Simulation summary

Nb2LiNaO6 (R3, no. 146) by PBEsol -> C44 23.04 GPa, ν_VRH 0.300, longitudinal wave velocity of the polycrystalline aggregate 5.569 km s⁻¹, polycrystalline transverse sound velocity 2.977 km s⁻¹, Debye temperature from elastic constants 433.5 K
AlGaInN3 (P3m1, no. 156), Ge incorporated on the Al sublattice, 1 out of 4 by revPBE+D3(BJ) (remark: doubtful: it includes the strain energy of another functional's geometry) -> substitution energy E_sub 3.2 eV
PdAu (P4/nmm), (100) surface, 4.3 Å film by revPBE (remark: doubtful: it includes the strain energy of another functional's geometry) -> surface formation energy 1.1 J/m^2
CoCuAl3 (P3m1) by MACE-MPA-0 (machine-learned potential) -> ΔHf -0.4 eV per atom
ZnCdMg2O4 (P3m1, no. 156) by PBE (remark: without LO-TO splitting) -> ω_max(Γ) 606 cm^-1
AlInO3 (R32, no. 155), W incorporated on the In sublattice, 1 out of 8 by PBE -> total magnetic moment per cell 2.926 Bohr magnetons, maximum local spin moment 2.028 Bohr magnetons
GeSb2Se2Te2 (R3m), sheet, 1 layer by rev-vdW-DF2 -> ΔHf -0.1 eV per atom
perovskite KMgF3 (Pm-3m), neutral F vacancy, 35-atom cell, from the pure elements by PBEsol -> E_f 6.8 eV
aluminum chloride (C2/m, no. 12), atomically thin sheet, 1L by r²SCAN+D3(BJ) -> ⟨dNN⟩ 2.319 Å, z_max − z_min of the atomic positions 2.651 Å, a 5.918 Å
(11-20) In2PAs surface (R-3m, no. 166), film 9.8 angstroms in thickness by PET-OMat-S (machine-learned potential) -> surface formation energy 0.5 J/m^2
MgS (P63mc), (10-10) surface, 10.5 Å film by HSE06@PBE -> conduction band minimum below the vacuum level 3.7 eV
W3S4Se2 (P3m1, no. 156), neutral S vacancy defect (site 1 of 4), pure-element reservoirs, 36-atom supercell by SevenNet-l3i5+D3(BJ) (machine-learned potential) -> E_f 3.3 eV
GeBi2Se2Te2 (R-3m, no. 166) by PBEsol -> a 4.136 Å, unit cell dimension c 39.16 Å, density 7.760 g/cm³, ⟨dNN⟩ 2.921 Å, minimum distance between any two atoms 2.784 Å
monoclinic ZrO2 (P21/c), (001) surface, 5.3 Å film by PBEsol (remark: doubtful: it includes the strain energy of another functional's geometry) -> surface formation energy 1.3 J/m^2; vs lab value: ZrO2 (monoclinic, P21/c): mean surface energy 2.9 J/m² (surface enthalpy, hydrated surface, averaged over facets, calorimetry on nanoparticles)
(11-20) Ga2NP surface (P3m1, no. 156), film 7.0 angstroms in thickness by PET-OMat-S (machine-learned potential) -> surface formation energy 0.3 J/m^2
Cd2SSe (R-3m, no. 166) by PBEsol -> electronic density of states near the Fermi level (within about 0.2 eV) 0.231 states/eV per atom, Fermi-surface average of vF 3.189 10⁵ m/s